At the PBE level, a nanosheet of CaI₂ shows an IP of 6.74 eV. According to r2SCAN, a nanosheet of FIn has an IP of 5.08 eV. At the PBE level, a sheet of ScSbSe2Te (remark: doubtful) shows an IP of 6.05 eV. At the LAK level, a sheet of WMo2S4TeSe (-3% biaxial strain in its plane) (remark: doubtful) shows an IP of 4.95 eV. According to rev-vdW-DF2, a nanosheet of BNO₂ (+0.5% uniaxial strain in its plane, at right angles to a shortest lattice vector) (remark: doubtful) has an IP of 7.81 eV. At the HSE06@PBE level, a nanosheet of GeHfSiTe₈Zr (+2% uniaxial strain along a shortest lattice vector, other dimensions held) shows an IP of 5.11 eV. At the PBE level, a nanosheet of BiGeSbTe₄ (+1% biaxial strain in its plane) (remark: doubtful) shows an IP of 4.73 eV. According to LDA, a sheet of Bi2S3 has an IP of 6.44 eV. At the LDA+SOC level, a sheet of As2Te3 (-0.8% biaxial strain in its plane) shows an IP of 4.82 eV. According to revPBE, a sheet of SnSb2S2Te2 (+1% biaxial strain in its plane) (remark: doubtful: the k-points may have missed a band edge, or a crossing of bands) has an IP of 5.10 eV. At the PBE level, a nanosheet of HfS₂ shows an IP of 6.42 eV. At the PBEsol level, a nanosheet of MoSe₂ (+3% biaxial strain in its plane) shows an IP of 5.51 eV. At the PBEsol+D3(BJ) level, a nanosheet of AsClMgZn (+0.5% biaxial strain in its plane) (remark: doubtful) shows an IP of 5.10 eV. According to HSE06, a nanosheet of ordered Ge₀.₅Sn₀.₅Se₂ (remark: doubtful: the step to a band edge, which was taken from another method's bands, may not hold here) has an IP of 6.20 eV. At the PBE level, a nanosheet of Hf₃S₄Se₂ (+1.5% biaxial strain in its plane) shows an IP of 6.06 eV. At the vdW-DF-cx level, a nanosheet of ordered W₀.₅Mo₀.₅S₂ (-1% uniaxial strain in its plane, at right angles to a shortest lattice vector) shows an IP of 5.95 eV.